compound; symmetry; case; theory; result
Cu2TiTe2; P-3m1; -; DFT (PBE); net spin moment 0.0 μB/atom
SrI2; Pnma; ion: I, by: vacancy, directions: 1; r2SCAN+rVV10 (on a learned potential's structures, which DFT didn't relax again where its forces were small, with any size correction from that potential's own relaxations); Em(V_I) along the lowest-barrier path 0.28 eV
IrSeBr; Pnma; -; r2SCAN+rVV10; formation enthalpy -0.3 eV per atom
Al2GaBO6; Pmn21; -; r2SCAN meta-GGA; volume 9 A^3/atom